Calculated properties

We ran LAK on r2SCAN geometries on an O atom (bonded to 3 In; 3.70 Å from the defect) at interstitial H (charge -1; as H on metal; nearest metals Ga at 1.6 Å, In at 2.6 Å, Zn at 2.7 Å, In at 3.4 Å and Ga at 3.6 Å) in amorphous InGaZnO4 with a low mass density of 4.75 g cm⁻³ (remark: such values missed their lab check; a learned potential made the glass; usually not the lowest form at this charge) and found that its ¹⁷O QCC (C_Q) is 4.65 MHz.
We ran r2SCAN on an O atom (bonded to 3 In; 3.92 Å from the defect) at an O vacancy (charge +2; the missing O was bonded to 1 In and 2 Ga; nearest metals Ga at 2.1 Å, In at 2.3 Å, Ga at 2.8 Å, In at 3.4 Å and Ga at 3.4 Å) in amorphous In-Ga oxide (In:Ga = 3:1) (remark: such values missed their lab check; a learned potential made the glass; includes a lasting rearrangement of the glass) and found that its ¹⁷O QCC (C_Q) is 5.69 MHz and its EFG asymmetry parameter η is 0.37.
We ran HSE06 on r2SCAN geometries on an O atom (bonded to 1 In, 1 Ga and 2 Zn; 2.63 Å from the defect) at an O vacancy holding one H (charge +1; as H on metal; the missing O was bonded to 1 Ga and 3 Zn; nearest metals Ga at 1.7 Å, Zn at 2.1 Å, Zn at 2.4 Å, Zn at 2.8 Å and Zn at 3.3 Å) in amorphous In-Ga-Zn oxide (In:Ga:Zn = 1:3:6) (remark: such values missed their lab check; a learned potential made the glass) and found that its ¹⁷O QCC (C_Q) is -2.83 MHz.